Formula & Symmetry & System & Method & Remark & Result \\
\hline
Na$_{6}$ZnSn$_{2}$ & C2/m & - & DFT-PBEsol & - & density of states within about 0.2 eV of the Fermi level 0.115 states/eV per atom \\
ordered Si$_{1.5}$Ge$_{0.5}$C & I$\bar{4}$m2 & - & DFT-PBEsol & - & density of states within about 0.2 eV of the Fermi level 0.200 states/eV per atom \\
Ti$_{3}$W$_{3}$Ir$_{2}$ & Pmm2 & -1.2% (001) biaxial strain & DFT-r2SCAN & - & density of states within about 0.2 eV of the Fermi level 0.572 states/eV per atom; energy relative to the unstrained cell 8.293 meV/atom; mean in-plane stress, positive in tension -7.052 GPa \\
SnMoS$_{4}$ & P3m1 & - & r²SCAN+rVV10 & - & density of states within about 0.2 eV of the Fermi level 0.223 states/eV per atom \\
Bi$_{2}$NClI$_{2}$ & P$\bar{4}$m2 & - & PW91 & - & density of states within about 0.2 eV of the Fermi level 0.297 states/eV per atom \\
W$_{7}$Nb & P$\bar{4}$m2 & uniaxial [100] strain of +0.8% & DFT-PBE & doubtful & density of states within about 0.2 eV of the Fermi level 0.446 states/eV per atom \\
Si$_{4}$CGe$_{3}$ & Amm2 & uniaxial [100] strain of -3% & DFT-PBE & doubtful & density of states within about 0.2 eV of the Fermi level 0.116 states/eV per atom \\
NaScRu$_{2}$O$_{6}$ & I$\bar{4}$2m & - & WC & - & density of states within about 0.2 eV of the Fermi level 0.681 states/eV per atom \\